Calculated properties

We ran PBE-D3 on HF/trifluoroacetic acid at 120 °C and 15000 Pa (remark: the pressure is the additive's, beside 1,000 Pa of HF) and found that its helper TS energy on nitride is -0.63 eV, its additive's share of the nitride etching rate is 1, its log₁₀ of the etch rate R_nitride in nm·min⁻¹ is 2.59 and its log₁₀ of the nitride selectivity S_nitride is 8.08.